DFT results

crystal; symmetry; system; functional; remark; result; observed
alpha-tetrathiafulvalene (C6H4S4); P21/c; -; HSE06+D3(BJ); -; calculated smallest direct gap 2.217 eV; -
C2H4P4; Cc; -; DD-r²SCANH; -; calculated smallest direct gap 4.169 eV; -
TlInCl₆; C2; (001) biaxial strain, ε = -3.6%; HSE06+D3; -; "calculated smallest direct gap 3.946 eV; energy relative to the unstrained cell 13.10 meV/atom; mean in-plane stress, positive in tension -2.096 GPa"; -
MgAl₂Te₄; I422; at p = 4 GPa; DFT-r2SCAN; -; calculated smallest direct gap 0.391 eV; -
indium vanadate; I4₁/a; [100], [001] shear strain component = +1.5%; DFT-HSE06; -; "calculated smallest direct gap 3.349 eV; energy relative to the unstrained cell 0.216 meV/atom; shear stress 0.431 GPa"; -
lead orthogermanate; I4/mmm; in the Ca₂GeO₄ lattice; DD-RSH-CAM; -; "calculated smallest direct gap 3.448 eV; median energy of the optical transitions 7.822 eV"; -
Ba₂TlNbO₆; R3̄; -; DFT-HSE06; -; "calculated smallest direct gap 3.961 eV; energy relative to the I4/m structure 0.11 meV/atom"; -
NaInSe2; I-42d; -; DFT-HSE06; -; calculated smallest direct gap 2.429 eV; -
CsLaIn₂Cl₆; R3; -; DFT-PBEsol; -; calculated smallest direct gap 3.130 eV; -
Ca₄BiSe₂Cl; I4/mmm; -; PBEsol+D3; -; calculated smallest direct gap 1.174 eV; -
Pb₂Hf₂ZrO₈; C2/m; at p = 15 GPa; DFT-HSE06; -; "calculated smallest direct gap 4.354 eV; median energy of the optical transitions 8.826 eV"; -
C₆Al₂Cl₁₀N₂S₄; P1̄; at p = 0.5 GPa; HSE06+D3; -; "calculated smallest direct gap 1.505 eV; hole mass (harmonic mean over directions) 3.322 m_e"; -
SnBrI; Pnma; -; DFT (LDA); -; calculated smallest direct gap 2.245 eV; -
C₂₆H₁₂S₈; P1̄; -; DD-RSH-CAM; doubtful: the cell may not be fully relaxed; calculated smallest direct gap 2.792 eV; -
stibnite Sb2S3; Pnma; -; HSE06+D3(BJ); -; "calculated smallest direct gap 1.834 eV; median energy of the optical transitions 3.741 eV"; smallest direct gap 1.72 eV (single crystal, direct, optical absorption)
GeAs₄STe₆; P3̄m1; (0001) biaxial strain, ε = +0.5%; SCAN+rVV10; -; calculated smallest direct gap 0.458 eV; -